An In atom (bonded to 5 O; to 6 O without the defect; 2.51 Å from the defect) at an O vacancy (charge +2; the missing O was bonded to 3 In and 1 Zn; nearest metals In at 2.2 Å, In at 2.4 Å, Zn at 2.5 Å, In at 2.5 Å and Zn at 3.1 Å) in InGaZnO$_{4}$ in the amorphous phase was studied in HSE06 on r²SCAN geometries (remark: such values missed their lab check, which had only other elements; a learned potential made the glass), where its quadrupole coupling C_Q of ¹¹⁵In equals 277 MHz.
Tricarbonyl(trimethylenemethane)ruthenium adsorbed on a full inhibitor layer of butylphosphonic acid (bound by BuPO3H2 + OH* → PC4H10O3* + H2O; 3.4 per nm²) on amorphous SiO$_{2}$ with 4.1 OH/nm² (1.45 nm² cell) was studied in optB88-vdW//r²SCAN+rVV10 (remark: not checked against measurements; one patch of a glass that a learned potential made; the slab has a lower form), where its molecular adsorption energy (negative if bound) equals -0.97 eV.